First-principles data

ordered Al0.5In0.5Pt (Pmm2)
functional: hybrid DFT (HSE06)
ΔH_f: -0.78 eV/atom

InTa3 (Pm-3n)
functional: DFT (LDA)
remark: doubtful: it includes the strain energy of another functional's geometry
ΔH_f: 0.11 eV/atom